RPBE//rev-vdW-DF2 run on elementary step SiH3CH3* → CH3* + SiH3* on CoSi2(110) with mixed Co/Si termination (remark: it probably has a faster way to split; only an estimate, as no saddle converged; the reactant is unbound in this method, so this means little) finished: activation energy from the adsorbed reactant = 0.90 eV
rev-vdW-DF2 run on elementary step RhCl(CO)2* → RhCl(CO)* + CO* over Rh(111) in the presence of 5.0 preadsorbed C2H5 species per nm², slab cell with a surface area of 1.01 nm² (remark: this method missed its lab check on clean surfaces' barriers; the layer rearranges into a higher form than its reference, and a lower one may exist; the saddle has no imaginary mode on a rigid slab) finished: activation energy from the adsorbed reactant = 0.04 eV
r2SCAN+rVV10//rev-vdW-DF2 run on reaction Al(C2H5)2(dmap)* → Al(C2H5)(dmap)* + C2H5* on Al/Cu-terminated θ-CuAl2(101), dmap: 1-dimethylamino-2-propoxide (remark: the same calculation in rev-vdW-DF2 missed its lab check) finished: activation energy from the adsorbed reactant = 0.60 eV, apparent activation barrier, referenced to the gas-phase reactant = -1.18 eV
r2SCAN+rVV10//rev-vdW-DF2 run on reaction Ir(C2H4)2(Cp)* → Ir(C2H4)2* + (Cp)* on Ir(111) precovered with 5.6 CO per nm², slab cell with a surface area of 1.61 nm² (remark: the same calculation in rev-vdW-DF2 missed its lab check on clean surfaces' barriers; DFT didn't follow the whole path) finished: activation energy from the adsorbed reactant = 0.58 eV
rev-vdW-DF2 run on bond scission of adsorbed CH3NCH that gives CH3N* and CH* on the Al-terminated (100) surface of NiAl (remark: this method missed its lab check) finished: activation energy from the adsorbed reactant = 1.22 eV
optB88-vdW//rev-vdW-DF2 run on the reaction SiBrCl2* → SiCl2* + Br* on Sc/Si-terminated ScSi(010) (axes c < a < b) (remark: the same calculation in rev-vdW-DF2 missed its lab check) finished: activation energy from the adsorbed reactant = 0.05 eV
r2SCAN+rVV10//rev-vdW-DF2 run on reaction Ru(cymene)(tmm)* → Ru(cymene)* + tmm* on Ru(0001) precovered with 3.8 NH per nm², 1.59 nm² cell, cymene: p-cymene, tmm: trimethylenemethane (remark: the same calculation in rev-vdW-DF2 missed its lab check on clean surfaces' barriers; the path may rise further; only an estimate, as no saddle converged) finished: activation energy from the adsorbed reactant = 1.53 eV, apparent activation barrier, referenced to the gas-phase reactant = 0.13 eV
RPBE//rev-vdW-DF2 run on Al(acac)I2* → Al(acac)I* + I* on the Al/Ir-terminated IrAl(110) surface, acac: acetylacetonate finished: activation energy from the adsorbed reactant = 0.12 eV, apparent activation barrier, referenced to the gas-phase reactant = 0.11 eV
RPBE//rev-vdW-DF2 run on surface reaction Si3H8_ad → SiH3SiHSiH3_ad + H_ad on Si-terminated WSi2(112) (tetragonal phase) in the presence of 12.9 coadsorbed O per nm², slab cell with a surface area of 1.24 nm² (remark: the surface itself rearranges; it may split as it lands; may include a further rebuilding of the surface; the reactant is unbound in this method, so this means little) finished: activation energy from the adsorbed reactant = 1.46 eV
optB88-vdW//rev-vdW-DF2 run on *CHCHCHCH → *CHCHCCH + *H on the Hf/N-terminated HfN(100) facet (remark: the same calculation in rev-vdW-DF2 missed its lab check) finished: activation energy from the adsorbed reactant = 1.32 eV
optB88-vdW//rev-vdW-DF2 run on reaction Zr(cyclo[C(CH2)CHCHCHCH])* → Zr* + cyclo[C(CH2)CHCHCHCH]* on Si-terminated ZrSi2(021) (axes c < a < b) (remark: the same calculation in rev-vdW-DF2 missed its lab check; a much lower path may exist) finished: activation energy from the adsorbed reactant = 2.40 eV
RPBE//rev-vdW-DF2 run on splitting of chemisorbed CH3NCH into adsorbed CH3NC and a hydrogen adatom on Si-terminated Mo5Si3(110) (remark: the barrier may be too low, as DFT didn't follow the whole path; a much lower path may exist) finished: activation energy from the adsorbed reactant = 0.87 eV
rev-vdW-DF2 run on the reaction SiHCl3* → SiCl3* + H* on Si-terminated TaSi2(10-12) precovered with 7.9 Br per nm², 1.53 nm² cell (remark: this method missed its lab check on clean surfaces' barriers; the surface itself rearranges; the layer has a lower arrangement that the search missed; the barrier may be too high, as the path starts above the reactants' lowest state; the layer rearranges into a higher form than its reference, and a lower one may exist; may include a further rebuilding of the surface) finished: activation energy from the adsorbed reactant = 2.18 eV
optB88-vdW//rev-vdW-DF2 run on reaction Mo(PhEt)2* → Mo(cyclo[C(CHCH3)CHCHCHCHCH])(PhEt)* + H* on Mo(110) precovered with 4.6 H per nm², 1.75 nm² cell, PhEt: ethylbenzene (remark: the same calculation in rev-vdW-DF2 missed its lab check on clean surfaces' barriers) finished: activation energy from the adsorbed reactant = 0.44 eV
RPBE//rev-vdW-DF2 run on the reaction Co(CH2CHCH2)(CO)3* → Co(CH2CHCH)(CO)3* + H* on Co/Si-terminated CoSi(100) precovered with 2.6 CH2CHCH2 per nm², 1.56 nm² cell (remark: the reactant is unbound in this method, so this means little) finished: activation energy from the adsorbed reactant = 0.26 eV
r2SCAN+rVV10//rev-vdW-DF2 run on surface reaction CH3Br(ads) → CH3(ads) + Br(ads) on the Mo/N-terminated (001) plane of β-Mo2N (remark: the same calculation in rev-vdW-DF2 missed its lab check; a structure isn't fully relaxed; may include the slab's own magnetism) finished: activation energy from the adsorbed reactant = 0.10 eV, apparent activation barrier, referenced to the gas-phase reactant = -0.84 eV